First-principles data

Crystal  Case  Functional  Remark  Rh 3d5/2 core-electron binding energy (CEBE) from EF on a scale anchored to one measured line [eV]  EB(Rh 3d5/2) − EB(substrate Rh 3d5/2) [eV]
pristine Rh(111)  surface Rh atom (bonded to 9 Rh, and to Cl and Ta of the adsorbate; 0.2 Å above the adsorbate-free surface's top heavy atom; one of 2 alike) beside intact adsorbed TaCl5, 1.01 nm⁻² coverage  PBEsol ΔSCF on r²SCAN+rVV10 geometries  its lab check passed, but had no case like this  307.01  -0.21